Simulation summary

aqueous [Zr(H3SiO4)2(OH)2(H2O)3], pentagonal bipyramidal, singlet, ligand bound by 2 O, protonated at O ×6; ligand, in any protonation state: silicate; ωB97M-V/SMD//B3LYP-D4 with no outer waters; lowest Wiberg bond order from Zr to the ligand's O: 0.61; highest Wiberg bond order from Zr to the ligand's O: 0.67; lowest Wiberg bond order from Zr to hydroxide: 0.68; highest Wiberg bond order from Zr to hydroxide: 0.86; lowest Wiberg bond order from Zr to water: 0.26; highest Wiberg bond order from Zr to water: 0.28